| formula | space group | system | functional | remark | result |
|---|---|---|---|---|---|
| Zn2CdMgS4 | P3m1 | (11-20) slab, 9.9-Å-thick slab | DFT-PBE | - | average nearest-neighbor distance ⟨dNN⟩ 2.359 Å; film thickness (nucleus to nucleus) 8.570 Å; separation of the closest pair of atoms 2.264 Å |
| AgLaF4 | R-3m | (11-20) slab, 4.1-Å-thick slab | DFT-PBEsol | - | average nearest-neighbor distance ⟨dNN⟩ 2.205 Å; film thickness (nucleus to nucleus) 3.801 Å; separation of the closest pair of atoms 2.078 Å |
| L12 PdNi3 | - | (111) slab, 6.3-Å-thick slab | DFT-PBE | - | average nearest-neighbor distance ⟨dNN⟩ 2.517 Å; film thickness (nucleus to nucleus) 4.305 Å; separation of the closest pair of atoms 2.493 Å |
| ZnO | - | (10-10) surface slab, ≈8 Å thick, O → Te substitution at the outermost O sites | DFT-PBEsol | - | average nearest-neighbor distance ⟨dNN⟩ 2.065 Å; thickness between the outermost atoms 8.882 Å; nearest-neighbour separation between a substitutional atom and the host film 2.634 Å |
| RuTiO4 | - | (010) surface slab, thickness ≈ 13 Å, indexed as {110} in the underlying tetragonal cell, S substituted for the outermost O | DFT-PBEsol | - | average nearest-neighbor distance ⟨dNN⟩ 1.927 Å; thickness between the outermost atoms 13.77 Å; nearest-neighbour separation between a substitutional atom and the host film 2.200 Å |
| GeSc2Se2Te2 | Imm2 | (010) slab, 14.2-Å-thick slab | DFT-PBEsol | - | average nearest-neighbor distance ⟨dNN⟩ 2.671 Å; film thickness (nucleus to nucleus) 11.92 Å; separation of the closest pair of atoms 2.568 Å |
| L12 Fe3Ge | - | (111) slab, 6.3-Å-thick slab | DFT-PBE | - | average nearest-neighbor distance ⟨dNN⟩ 2.525 Å; film thickness (nucleus to nucleus) 4.613 Å; separation of the closest pair of atoms 2.510 Å |
| InGaSb2 | P3m1 | (11-20) surface, 6.7 Å film | DFT-PBEsol | - | average nearest-neighbor distance ⟨dNN⟩ 2.687 Å; film thickness (nucleus to nucleus) 5.115 Å; separation of the closest pair of atoms 2.621 Å |
| CuCoGe2 | Pmn21 | (100) slab, 3.5-Å-thick slab | DFT-PBEsol | - | average nearest-neighbor distance ⟨dNN⟩ 2.345 Å; film thickness (nucleus to nucleus) 2.539 Å; separation of the closest pair of atoms 2.345 Å |
| pyrite-type PdSb2 | - | (001) slab, 9.7-Å-thick slab | DFT-PBEsol | doubtful: the cells may differ in a second way, such as a distortion that only some of them made, so their differences needn't come from the stated change | average nearest-neighbor distance ⟨dNN⟩ 2.625 Å; film thickness (nucleus to nucleus) 7.765 Å; separation of the closest pair of atoms 2.608 Å |
| MoWGeSi3 | Amm2 | (010) slab, 4.6-Å-thick slab | DFT-PBE | - | average nearest-neighbor distance ⟨dNN⟩ 2.550 Å; film thickness (nucleus to nucleus) 2.942 Å; separation of the closest pair of atoms 2.515 Å |
| Hf2TiC3 | I4/mmm | (110) surface, 6.8 Å film | DFT-r2SCAN | - | average nearest-neighbor distance ⟨dNN⟩ 2.196 Å; film thickness (nucleus to nucleus) 4.570 Å; separation of the closest pair of atoms 2.089 Å |
| VTaC2 | P4/mmm | (110) surface, 8.7 Å film | DFT-PBE | - | average nearest-neighbor distance ⟨dNN⟩ 2.080 Å; film thickness (nucleus to nucleus) 6.637 Å; separation of the closest pair of atoms 1.949 Å |
| AlInScN3 | P3m1 | (11-20) slab, 6.2-Å-thick slab | DFT-PBEsol | - | average nearest-neighbor distance ⟨dNN⟩ 2.011 Å; film thickness (nucleus to nucleus) 4.875 Å; separation of the closest pair of atoms 1.901 Å |
| B2 AlNi | - | (101) slab, 12.2-Å-thick slab | DFT-PBEsol | - | average nearest-neighbor distance ⟨dNN⟩ 2.446 Å; film thickness (nucleus to nucleus) 10.29 Å; separation of the closest pair of atoms 2.386 Å |
| SnGaCa2 | Amm2 | (010) slab, 4.5-Å-thick slab | DFT-PBEsol | - | average nearest-neighbor distance ⟨dNN⟩ 2.834 Å; film thickness (nucleus to nucleus) 3.579 Å; separation of the closest pair of atoms 2.665 Å |